Simulation summary

B20 MnSi (P2$_1$3) / HSE06 / total magnetic moment per atom 0.51 μB per atom; vs experiment: saturation moment per atom 0.2 μB (below Curie temperature)
Hf1 O6 Ru1 Sr2 (I4/m, tetragonal), uniaxially strained by +0.8% along [100] / PBEsol / total magnetic moment per atom 0.20 μB per atom
FeCo$_3$S$_8$ (R$\bar{3}$), -2% biaxial strain in the (0001) plane / HSEsol / total magnetic moment per atom 0.25 μB per atom
RhCu (Pmma) / r2SCAN / total magnetic moment per atom 0.48 μB per atom